Simulation summary

Within DFT-r2SCAN, the (110)_bcc//(111)_fcc Ta/Ir interphase boundary (stacking from bottom to top, 5:6 coincidence cell, strain ≤ 0.6%, close-packed rows rotated by 19° from one crystal to the next) (remark: an idealized interface) is found to have a Bader charge transfer per unit area, bottom Ta (positive when this Ta donates electrons) of 6.7 e/nm² and a net Bader charge of the upper Ir normalised to interface area of -6.7 e/nm².
the bcc Ta(110) / bcc W(110) junction (listed from the bottom up, strained by up to 2.1%, close-packed rows parallel) was studied in DFT-r2SCAN (remark: an idealized interface), where its Bader charge transfer per unit area, bottom Ta (positive when this Ta donates electrons) equals 3.2 e/nm² and its net Bader charge of the upper W normalised to interface area equals -3.2 e/nm².